DFT results

Crystal; Symmetry; System; Theory; Remark; Result
NaCaLaF6; P3; -; RPA@r2SCAN; -; E_form -3.99 eV/atom
Rb2PdF3Br; Amm2; -; AM05; -; E_form -2.02 eV/atom
CaAgGe; P63/mmc; -; MACE-MPA-0 (machine-learned potential); -; bulk modulus B0 49 GPa
AsVO4; I41/amd; -; rSCAN; -; computed minimum direct energy gap 1.665 eV
K5H4F; Immm; -; GGA-PBEsol; -; E_form -0.72 eV/atom
ZnSnF6 (zinc hexafluorostannate); R-3; -3% (0001) biaxial strain; r²SCAN; -; static relative permittivity 6.2
In4AlPSb4; R3m; -; LAK; doubtful: it includes the strain energy of another functional's geometry; E_form -0.28 eV/atom
VNi5; P-62m; -; BEEF-vdW; -; E_form -0.13 eV/atom